Simulation summary

We ran RPBE//r²SCAN+rVV10 on the reaction Hf* + 4 F* + 4 SiI4(g) → Hf vacancy + HfI4(g) + 4 SiFI3(g) at a top Hf atom (originally bonded to 6 F) on HfF4(100) (1.52 nm² cell) (remark: r2SCAN+rVV10 missed its lab check on which materials etch) and found that its overall reaction energy, normalized per atom removed is 0.35 eV. When the reaction Al* + 3 F* + 2 CO(g) → AlF3(CO)2(g) at the added Al atom (originally bonded to 5 F) on α-AlF3(01-12) with one added AlF3 unit (1.92 nm² cell) is calculated with HSE06-D3(BJ)//r²SCAN+rVV10 (remark: not checked against measurements), the overall reaction energy, normalized per atom removed is 2.12 eV.